Calculated properties

Q: What does r2SCAN+D4 give for ThNCl [P4/nmm]?
A: The calculated Kane energy parameter of the lowest vertical band-to-band transition is 0.00 eV.

Q: What does r²SCAN give for SrAl2Te4 [I422]?
A: The calculated Kane energy parameter of the lowest vertical band-to-band transition is 0.00 eV.

Q: What does r²SCAN give for cubic potassium hexabromostannate [#225]?
A: The calculated Kane energy parameter of the lowest vertical band-to-band transition is 0.00 eV.

Q: What does r²SCAN give for BaSn4O2(BO3)2 [#15]?
A: The calculated Kane energy parameter of the lowest vertical band-to-band transition is 0.04 eV.

Q: What does r2SCAN+rVV10 give for BaSrSbO4 [#1]?
A: The calculated Kane energy parameter of the lowest vertical band-to-band transition is 1.28 eV.

Q: What does r2SCAN+rVV10 give for InSn8 [#74]?
A: The calculated Kane energy parameter of the lowest vertical band-to-band transition is 0.98 eV.

Q: What does r2SCAN+rVV10 give for Na2LiP [#63]?
A: The calculated Kane energy parameter of the lowest vertical band-to-band transition is 2.36 eV and the calculated blueshift of the optical absorption onset from the electronic band gap is 0.27 eV.

Task: estimate the r2SCAN+rVV10 result for Rb2AgP [#63].
Answer: calculated Kane energy parameter of the lowest vertical band-to-band transition 0.29 eV and calculated blueshift of the optical absorption onset from the electronic band gap 0.38 eV

Task: estimate the r²SCAN result for Ba2CaMoO6 [#225].
Answer: calculated Kane energy parameter of the lowest vertical band-to-band transition 0.00 eV

Q: What does r2SCAN+rVV10 give for Rb2Ni3S4 [Fmmm]?
A: The calculated Kane energy parameter of the lowest vertical band-to-band transition is 0.02 eV.

Task: estimate the r²SCAN result for KCuO2 [Cmcm].
Answer: calculated Kane energy parameter of the lowest vertical band-to-band transition 0.00 eV

Q: What does r2SCAN+rVV10 give for MgAgAs-type LuPtSb?
A: The calculated Kane energy parameter of the lowest vertical band-to-band transition is 7.58 eV and the calculated blueshift of the optical absorption onset from the electronic band gap is 0.16 eV.